DFT results

4H-SiC (P63mc), Cl on C's site next to interstitial H, 4H polytype, charge -1, spin 1/2, on the hexagonal site of C, about C1 symmetry, nucleus: C with 4 Si at 1.84 to 1.89 Å, 1.84 Å from the atom with the most spin | HSE | principal ¹³C hyperfine value (smallest in size): 19.1 MHz | principal ¹³C hyperfine value (middle in size): 19.3 MHz | principal ¹³C hyperfine value (largest in size): 27.4 MHz | core-polarization part of the isotropic ¹³C hyperfine coupling: -1.38 MHz